First-principles data

| Formula | Case | Method | Remark | Result |
|---|---|---|---|---|
| Si(100)-(2×1) with every dimer capped by one OH and one H, the OH groups aligned on one side of the row | C atom (in C3H6O2; bonded to 2 O and C, and to Si of the surface) of reacted EtCOOH (inserted into a surface Si-Si bond), surface coverage 0.85 nm⁻² | HSE06 ΔSCF on r²SCAN+rVV10 geometries | other products may be lower | C 1s core-electron binding energy (CEBE) from the adsorbate-free substrate's vacuum level on a scale anchored to one measured line 291.83 eV |
| surface-hydroxylated m-ZrO$_2$($\bar{1}$11) (4.5 OH_br/nm²) | C atom (in C5H9O2; bonded to 3 H and C; one of 3 alike) of reacted tBuCOOH (split into C5H9O2 (on Zr) and H (on O)), surface coverage 0.75 nm⁻² | HSE06 ΔSCF on r²SCAN+rVV10 geometries | its lab check passed, but had no case like this; other products may be lower | C 1s core-electron binding energy (CEBE) from the adsorbate-free substrate's vacuum level on a scale anchored to one measured line 289.82 eV |
| hydroxylated monoclinic HfO$_2$($\bar{1}$11) surface (2.3 terminal OH/nm², 2.3 bridging OH/nm²) | C atom (bonded to 2 H, C and S) of intact adsorbed BuSH, surface coverage 0.76 nm⁻² | HSE06 ΔSCF on r²SCAN+rVV10 geometries | its lab check passed, but had no case like this | C 1s core-electron binding energy (CEBE) from the adsorbate-free substrate's vacuum level on a scale anchored to one measured line 290.57 eV |
| pristine ruthenium (0001) substrate | C atom (bonded to H, N and 2 C; C-N 1.44 Å, C-C 1.52 Å) of intact adsorbed SiH3(NiPr2), surface coverage 0.99 nm⁻² | PBEsol ΔSCF on r²SCAN+rVV10 geometries | its lab check passed, but had no case like this; at best metastable, as a reacted form is lower | C 1s core-electron binding energy (CEBE) from E$_F$ on a scale anchored to one measured line 285.31 eV |
| amorphous SiO2 with 4.1 Si-CH3 per nm² | C atom (in C6H10; bonded to 3 H and C; one of 2 alike) of reacted 3-hexyne (turned into C7H13 (with CH3 from the slab, on Si)), coverage 0.69 per nm² | HSE06 ΔSCF on r²SCAN+rVV10 geometries | its lab check passed, but had no case like this; one small patch, and a learned potential made the glass; other products may be lower | C 1s core-electron binding energy (CEBE) from the adsorbate-free substrate's vacuum level on a scale anchored to one measured line 289.35 eV |
| pristine rhodium (111) substrate | C atom (bonded to 3 F and C; C-F 1.34 to 1.35 Å, C-C 1.52 Å) of intact adsorbed hexafluoroacetylacetone (enol), surface coverage 1.01 nm⁻² | RPBE ΔSCF on r²SCAN+rVV10 geometries | its lab check passed, but had no case like this | C 1s core-electron binding energy (CEBE) from E$_F$ on a scale anchored to one measured line 290.86 eV |
| clean amorphous InGaZnO$_4$ surface | C atom (bonded to 2 H, C and Al; C-C 1.53 Å, C-Al 1.96 Å) of intact adsorbed AlEt3, surface coverage 0.86 nm⁻² | PBEsol ΔSCF on r²SCAN+rVV10 geometries | its lab check passed, but had no case like this; one small patch, and a learned potential made the glass; at best metastable, as a reacted form is lower | C 1s core-electron binding energy (CEBE) from the adsorbate-free substrate's vacuum level on a scale anchored to one measured line 289.15 eV |
| bare RuAl(110) | C atom (in C2H5Ga; bonded to 2 H, C and Ga) of reacted GaEt3 (split into C2H5Ga (on Al and Ru) and 2 × C2H5 (on Ru)), coverage 1.00 per nm² | PBEsol ΔSCF on r²SCAN+rVV10 geometries | its lab check passed, but had no case like this; other products may be lower | C 1s core-electron binding energy (CEBE) from E$_F$ on a scale anchored to one measured line 284.05 eV |
| β-Si$_3$N$_4$(0001) slab terminated by 6.0 NH$_2$ and 6.0 NH per square nanometer of surface | C atom (in CH3AlCl; bonded to 3 H and Al) of the adsorbed product of the step N-H* + AlMe2Cl → N-AlMeCl* + CH4, surface coverage 0.67 nm⁻² | PBEsol ΔSCF on r²SCAN+rVV10 geometries | its lab check passed, but had no case like this; the product may have lower forms | C 1s core-electron binding energy (CEBE) from the adsorbate-free substrate's vacuum level on a scale anchored to one measured line 287.44 eV |
| pristine molybdenum (110) substrate | C atom (bonded to O and 2 C, and to Mo of the surface) of intact adsorbed acetone, surface coverage 0.89 nm⁻² | r²SCAN ΔSCF on r²SCAN+rVV10 geometries | - | C 1s core-electron binding energy (CEBE) from E$_F$ on a scale anchored to one measured line 285.11 eV |
| hydroxyl-terminated α-Al$_2$O$_3$(0001) at a bridging OH coverage of 15.3 nm⁻² | C atom (in C3H8HfN; bonded to 3 H and C) of the adsorbed product of the step O-H* + (O)2Hf(NEtMe)2* → (O)3Hf(NEtMe)* + HNEtMe (earlier: Hf(NEtMe)4 binds at O-H and loses NEtMe as HNEtMe, then the grafted group loses NEtMe as HNEtMe to another O-H), surface coverage 0.73 nm⁻² | PBEsol ΔSCF on r²SCAN+rVV10 geometries | its lab check passed, but had no case like this; the product may have lower forms | C 1s core-electron binding energy (CEBE) from the adsorbate-free substrate's vacuum level on a scale anchored to one measured line 289.06 eV |
| pristine iridium (111) substrate | C atom (in C14H17Ru; bonded to 3 C and Ru) of reacted Ru(EtCp)2 (split into C14H17Ru (on Ir) and H (on Ir)), surface coverage 0.98 nm⁻² | RPBE ΔSCF on r²SCAN+rVV10 geometries | its lab check passed, but had no case like this; other products may be lower | C 1s core-electron binding energy (CEBE) from E$_F$ on a scale anchored to one measured line 284.73 eV |
| pristine tungsten (110) substrate | C atom (in C8H23N4Ti; bonded to 3 H and N; one of 6 alike) of reacted Ti(NMe2)4 (split into C8H23N4Ti (on W) and H (on W)), surface coverage 0.88 nm⁻² | r²SCAN ΔSCF on r²SCAN+rVV10 geometries | its lab check passed, but had no case like this; other products may be lower; the hole is probably overscreened in this small cell; a charge-transfer final state, so the main line may lie higher | C 1s core-electron binding energy (CEBE) from E$_F$ on a scale anchored to one measured line 286.45 eV |
| gaseous tricarbonyl(1,3-cyclohexadiene)ruthenium (Ru(chd)(CO)3) | C atom (bonded to O and Ru; one of 3 alike), molecule in isolation | RPBE ΔSCF on r²SCAN+rVV10 geometries | its lab check passed, but lacked some of these elements | C 1s core ionization energy (vacuum-level reference, calibrated using one measured peak) 292.72 eV; E$_B$(C 1s) − E$_B$(C 1s of C bonded to 4 H in gas-phase CH$_4$) 1.88 eV |
| bare NiSi(010), in the setting Pnma, whose b is the shortest axis | C atom (bonded to 2 H, O and C) of intact adsorbed EtOH, coverage 0.89 per nm² | RPBE ΔSCF on r²SCAN+rVV10 geometries | its lab check passed, but had no case like this; the thin slab distorts; the surface is metastable, as it has a lower form | C 1s core-electron binding energy (CEBE) from E$_F$ on a scale anchored to one measured line 286.98 eV |
| clean InP(110) | C atom (bonded to H and 2 C) of intact adsorbed acetylacetone (enol), surface coverage 0.68 nm⁻² | r²SCAN ΔSCF on r²SCAN+rVV10 geometries | its lab check passed, but had no case like this; less sure, as electrons probably drifted into a level that the hole pulls down | C 1s core-electron binding energy (CEBE) from the adsorbate-free substrate's vacuum level on a scale anchored to one measured line 289.92 eV |
| pristine copper (111) substrate | C atom (bonded to H and 2 C, and to Cu of the surface) of intact adsorbed hexafluoroacetylacetone (enol), surface coverage 1.14 nm⁻² | r²SCAN ΔSCF on r²SCAN+rVV10 geometries | its lab check passed, but had no case like this | C 1s core-electron binding energy (CEBE) from E$_F$ on a scale anchored to one measured line 284.21 eV |
| (111)-oriented TiN with O on every N site of the next growth layer and H attached to one of every three such O atoms | C atom (bonded to 3 F and C; one of 2 alike) of intact adsorbed hexafluoroacetylacetone (enol), surface coverage 1.08 nm⁻² | RPBE ΔSCF on r²SCAN+rVV10 geometries | its lab check passed, but had no case like this; an idealized termination; a bond of the surface opens | C 1s core-electron binding energy (CEBE) from E$_F$ on a scale anchored to one measured line 291.60 eV |